Simulation summary

compound; space group; system; functional; result
KAgF2; P63/mmc; under biaxial strain of -1.5% in the (11-20) plane; r2SCAN meta-GGA; static k value 7.4
Sc2AlGaN4; C2/m; under biaxial strain of -1.2% in the (001) plane; r2SCAN meta-GGA; "strain energy E_s 3.820 meV per atom; mean in-plane normal stress in the tension-positive convention -5.209 GPa"
HfSi2O6; Cm; -; MACE-MPA-0 (machine-learned potential); average volume per atom 9.9 A^3/atom
IrPtAl2; Cmme; -; HSE06 hybrid DFT; incompressibility 216 GPa